Calculated properties

At the r²SCAN+rVV10 level, ordered Zr0.75Ti0.25O2 [I-42m, tetragonal] (face: (1 1 2)) shows a share of the equilibrium shape on {112} of 11 %.